First-principles data

Formula  Symmetry  Functional  ΔE_mix vs. Pmm2 MgZn3Se2Te2 and Pmm2 MgZn3S2Te2 [meV atom⁻¹]
MgZn3SeSTe2  C2  r2SCAN meta-GGA  0.757